Computed values

*CH3CH2CH3 → *CH3CHCH3 + *H on the Si/Ti-terminated Ti5Si3(0001) facet; rev-vdW-DF2 (remark: the program warned about an electronic state); d(C–H) at the transition state for the bond being cleaved: 1.50 angstrom; ν‡ (magnitude of the imaginary frequency, fixed slab): 863 cm⁻¹; ZPE difference between transition state and initial state: -0.16 eV
wurtzite AlN (space group P63mc), Sc on Al's site next to Zr on Al's site, charge -1, spin 1, about Cs symmetry, nucleus: Al with 4 N at 1.83 to 1.90 Å, 3.24 Å from the atom with the most spin, mean of 2 alike; DD-PBE0 on HSE06 geometries (remark: the isotropic part lacks core polarization); isotropic hyperfine parameter a for ²⁷Al: 11.8 MHz; ²⁷Al anisotropic hyperfine constant b (A∥ = a + 2b): 0.75 MHz
H abstraction from one dmpd ligand, Ru(dmpd)2* → Ru(CH3C(CH)CHC(CH2)CH3)(dmpd)* + H*, on CO-covered Ru(10-15) (5.9 nm⁻²), 1.69 nm² cell, dmpd: 2,4-dimethylpentadienyl; harmonic transition-state theory on RPBE//rev-vdW-DF2 (remark: any barrier to entering the layer is left out; may be too fast, as any rise to the separated fragments isn't counted); log₁₀ of the reaction probability per gas-surface collision at 300 °C, without blocking by the layer: -17.1
t-Hf0.5Zr0.5O2 (100) slab in vacuum (P42/nmc, 8 cation layers), indexed on a 3.6 × 3.6 × 5.2 Å cell, Hf and Zr in alternate planes, with 1 × (3 O replaced by 2 N) on each face per 37 Å² cell; one-shot HSE06 on r2SCAN+rVV10 orbitals and geometries (remark: not checked against measurements); E(parent bulk) − E(monoclinic P21/c bulk): 125.5 meV per cation
amorphous InGaZnO4 generated with a cooling rate of 270 K/ps, O atom (bonded to 2 In and 1 Ga; 3.31 Å from the defect) at two interstitial H from a split H2 (charge 0; as one H on metal and a hydroxyl; the metals nearest to either H are Zn at 1.7 Å, In at 2.1 Å, Zn at 2.5 Å, Zn at 2.5 Å and In at 2.7 Å); HSE06 on r2SCAN geometries (remark: such values missed their lab check; a learned potential made the glass); ¹⁷O NMR quadrupolar coupling parameter C_Q: 5.19 MHz
a-HfO2 on monolayer WSe2, Hf atom (bonded to 6 O at 2.06 to 2.29 Å and 1 Cl at 2.47 Å; bonded to the added Cl; 2.7 Å into the amorphous HfO2 from the interface) at an O dangling bond (backed by two Hf) with Cl in place of the O (charge 0; 0.9 Å into the amorphous HfO2 from the interface) in a stack; PBEsol ΔSCF on HSE06+D3(BJ) geometries (remark: atoms' shifts narrowly missed their lab check; one small model of the interface; the frozen core made Hf's shifts 21% too large in test molecules); Hf 4f core-level shift with respect to the mean binding energy in the interior of a-HfO2 without the defect: 0.02 eV; initial-state contribution to the Hf 4f core-level shift relative to the mean line position inside defect-free amorphous HfO2: 0.16 eV; ΔBE(Hf 4f), final-state component, w.r.t. avg. BE inside defect-free a-HfO2: -0.14 eV
CH3CHOH adsorbed on the Rh(111) surface precovered with 9.9 × 10^14 F atoms/cm², 1.01 nm² cell; rev-vdW-DF2 (remark: includes a transfer of charge that depends on the cell, and is probably overstated); q_Bader(ads): 0.85 e; ΔΦ_ads: -1.53 eV; ω_max of the adsorbate (harmonic): 3079 cm⁻¹
reaction Al(EtCp)(CH3)2* → Al(CH3)2* + (EtCp)* on Al/Ru-terminated RuAl(110); RPBE//rev-vdW-DF2 (remark: this method puts whole depositions too far uphill; an adsorbate's ring lies on the surface, and has nearly left its metal); reaction energy with each species adsorbed separately: -0.70 eV
titanium monoaluminide (space group P4/mmm), free-standing 2.31 nm thick (111) film, indices of the four-atom cell, 10 atomic layers, 300 K, current along [1-10]; DFT-r2SCAN (remark: not checked against measurements; a lower magnetic state may have been missed; magnetic here, unlike the bulk, perhaps spuriously; functionals differ widely on its moments); ballistic electrical conductance per unit width with a rigid -0.2 eV shift of the Fermi level: 15.6 G₀/nm; ballistic electrical conductance per unit width with a rigid -0.1 eV shift of the Fermi level: 16.8 G₀/nm; ballistic electrical conductance per unit width with a rigid +0.1 eV shift of the Fermi level: 14.8 G₀/nm; ballistic electrical conductance per unit width with a rigid +0.2 eV shift of the Fermi level: 14.3 G₀/nm
oxalic acid cleavage of the Al-N bond in Al(OH)2(H2O)-NHAl(OH)2(H2O), a cluster model of AlN, in aqueous solution, 3 further explicit waters, etchant at 1 mol/L, a path on which the metal first binds the new group; LC-ωPBE-D3(BJ)/SMD//B3LYP-D4 (remark: this method missed its lab check; includes the metal's uptake of water; the metal may hold too few waters; forms with a further bridge, which can be much lower, were left out); Gibbs energy change ΔG for forming the prereaction complex from the separated reactants at 25 °C: -42.4 kJ/mol; relative Gibbs energy of TS1 (Al-O formation, 25 °C, separated reactants taken as zero): -7.7 kJ/mol; Gibbs free energy of the first intermediate (bond intact, new non-water ligand on the metal) relative to the separated reactants at 25 °C: -55.8 kJ/mol; ΔG of the second intermediate vs. separated reactants (bond intact, new ligand other than H2O on the metal, 25 °C): -101.9 kJ/mol; free energy of the third transition state (Al-N bond breaking) with respect to the isolated reactants at 25 °C: -25.0 kJ/mol; Gibbs free energy change from the separated reactants to the product complex at 25 °C: -136.3 kJ/mol
As dangling bond backed by two Ga and one As, near the Al2O3/As-terminated GaAs(001) interface, 1.2 Å into the GaAs from interface 1, the upper As-terminated (001) face of GaAs against Al2O3, total charge 0, reaction: As• + H2 → As-H + H; DFT-HSE06 (remark: one path at one site in one model; the dangling bond's spin starts on another atom; not checked against measurements); reaction energy referenced to isolated reactants, with the products fully separated: 1.67 eV
a regular Si-Si bond with added F near the interface of SiO2 on Si0.75Ge0.25(001) strained to Si, 1.6 Å into the Si0.75Ge0.25 from interface 1; TASK (remark: one site in one model; a metastable level in HSE06; its depth differs with its charge; the same calculation in HSE06 missed its lab check); thermodynamic charge transition level ε(+1/0) referenced to the Si0.75Ge0.25 valence band maximum: 0.48 eV; thermodynamic charge transition level ε(0/-1) referenced to the Si0.75Ge0.25 valence band maximum: 0.06 eV
pair of chlorine atoms replacing neighboring sulfur atoms on opposite faces of a free-standing 2H-phase WS2 monolayer; rev-vdW-DF2; charge state with the lowest formation energy at midgap E_F: 0.00 e
α-cristobalite SiO2(101) with 4.9 single silanols per nm², etch step (*NH)SiF3 + H2O(g) → *NH2 + SiF3(OH)(g) (H2O breaking the last Si-N back bond), 1.63 nm² cell; RPBE//r2SCAN+rVV10 (remark: r2SCAN+rVV10 missed its lab check on barriers; the reference surface relaxed to a lower form); energy of the transition state with respect to the infinitely separated reactants: 0.99 eV
hexagonal lanthanum(III) oxide (space group P-3m1), cobalt replacing lanthanum, net spin 6 μB at charge +2 and 5 μB at charge +1; DFT-r2SCAN (remark: the same atoms are lower as another defect; the spin is unsure; one charge would lose its carrier to a band; the host also self-traps holes; from an extrapolated curve; such barriers missed their lab check, and real ones can be far lower); classical hole-capture energy barrier from the crossing of the configuration-coordinate curves, initial charge +1: 0.20 eV; E_b (Marcus), hole capture, q = +1: 0.21 eV
gaseous SnH2(CF3), name: dihydrido(trifluoromethyl)tin; binary-encounter-Bethe (BEB) theory on G0W0 levels//ωB97X-D3(BJ) (remark: not checked against measurements); Maxwell-averaged electron ionisation rate coefficient ⟨σv⟩ at T_e = 2 eV: 2.2e-16 m³/s; Maxwell-averaged electron ionisation rate coefficient ⟨σv⟩ at T_e = 3 eV: 1.7e-15 m³/s; Maxwell-averaged electron ionisation rate coefficient ⟨σv⟩ at T_e = 5 eV: 1.1e-14 m³/s; Maxwell-averaged electron ionisation rate coefficient ⟨σv⟩ at T_e = 10 eV: 6e-14 m³/s